Within PBEsol, cubic NiHgF3 [Pm-3m] is found to have a crystallographic density D_x of 8.200 g/cm^3, an average nearest-neighbour interatomic distance of 2.166 angstrom, a unit-cell parameter a of 4.001 angstrom and a mean bond length between the Ni site and its 6 nearest neighbours of 2.000 angstrom.
Within rev-vdW-DF2, rhombohedral Pb5C4Ge [R3m] is found to have a crystallographic density D_x of 8.979 g/cm^3, an average nearest-neighbour interatomic distance of 2.356 angstrom, a unit-cell parameter a of 3.860 angstrom, a unit-cell edge length c of 49.73 angstrom and an average distance from the Pb site to its first coordination shell of 2.340 angstrom.